Computed values

| formula | space group | theory | calculated direct band gap [eV] | calculated E_gap with SO coupling [eV] | calculated min. direct gap (incl. SOC) [eV] |
|---|---|---|---|---|---|
| NaFrS | P4/nmm | r²SCAN+rVV10 | 2.72 | 2.56 | 2.66 |